First-principles data

Within HSE06, Cs₂ThI₆ (1 1 1) (Fm3̄m, No. 225) (6.9-Å-thick slab) is found to have an E_surf of 0.03 J m⁻². Within PBEsol, the neutral Co vacancy in ScRhCoIn (F4̄3m, No. 216) (32 atoms per supercell, pure elements as reference) is found to have an E_f of 0.49 eV. Within HSE06, Pd substituting for Al (site 2 of 2) in D022 TiAl3 (I4/mmm) (1 in 27) is found to have a substitution energy of -0.26 eV. cubic BaSnO3 (Pm-3m) was studied in rigid-ion Morse (force field), where its bulk elastic modulus equals 154 GPa. Measurements on it find a bulk modulus of 146 GPa (cubic, ceramic).